First-principles data

We ran r²SCAN on a Ge-on-Sn substitution (Ge(Sn)) (site 1 of 2) in MoReSn2S8 (P1) (1 in 6) and found that its density of electronic states g(E) within roughly 0.4 eV on either side of the Fermi level is 0.274 states/eV per atom.
When a neutral Fe vacancy (next to 4 Fe and 8 Ni) in Fe3PtNi4 (I4/mmm) (32-atom cell) is calculated with GGA-PBEsol, the density of electronic states g(E) within roughly 0.4 eV on either side of the Fermi level is 0.821 states/eV per atom, the spin polarization near E_F is -52.09 %, the total spin magnetic moment of the cell is 43.09 μB and the maximum spin magnetic moment on a single atom is 2.924 μB.